PBEsol predicts that a neutral indium-on-palladium antisite in PdNiCuIn2 in P3m1, no. 156 (30-atom cell, from the pure elements) has a formation enthalpy of 0.42 eV.
HSE06 predicts that the (001) surface plane of BaPdIn in C2/m, no. 12 (11.4 Å film) has a work function φ of 2.19 eV.
optPBE-vdW gives Pt substituting for Ir in Y2IrRh in Fm-3m (1 in 8) an electronic DOS in a window of about ±0.4 eV centered on the Fermi energy of 0.419 states/eV per atom.
MS-B86bl predicts that a neutral Ge vacancy (next to 4 Si) in Ge3Si4C3 in Cm (30-atom cell) has an electronic DOS in a window of about ±0.4 eV centered on the Fermi energy of 0.161 states/eV per atom.
MACE-MPA-0 (machine-learned potential) gives Ni4Cu2Ag in Amm2 an E_f of 0.10 eV atom⁻¹.
HSE06 gives the (110) surface of Ti4Ta4W3 in C2/m (4.5 Å film) a work function φ of 4.38 eV.
PBEsol gives an indium substitutional on cadmium in CdZn3Te4 in R3m, no. 160 (1 in 4) a substitution energy of 1.01 eV.
PBEsol gives BaZrPd2Sb2 in P-3m1, no. 164 (remark: without LO-TO splitting) a highest phonon wavenumber at q = 0 (without LO–TO splitting) of 173 1/cm.
rMS-RPBEl gives Fe11Si in Cmmm, no. 65 a magnetic moment of 1.97 Bohr magnetons per atom.
BEEF-vdW predicts that a neutral In vacancy (next to 2 In and 10 Sn) in In3Sn5 in Pmmm (32-atom cell, In-rich) (remark: doubtful: it includes the strain energy of another functional's geometry) has a formation enthalpy of 0.22 eV.
LDA predicts that the (110) surface of In2AlP3 in Cmc21 (11.9 Å film) has an ionization energy of 5.58 eV.
HSE06 predicts that HgZn2Se3 in Cc, no. 9 has a volume per atom of 25.1 Å³ per atom.